First-principles data

* Sc$_{8}$MgHf$_{2}$ (space group No. 12): r²SCAN computed band gap 0.00 eV
* EuB2H6 (space group C2/m): r²SCAN m$_{e}$* 0.61 m₀
* Ti$_{8}$CN$_{4}$ (space group No. 115): r²SCAN distance between the nearest titanium and nitrogen atoms 2.00 Å, distance between the nearest titanium and carbon atoms 2.10 Å
* Ti3NbO8 (space group C2/m): r²SCAN+U K$_{0}$ 225 GPa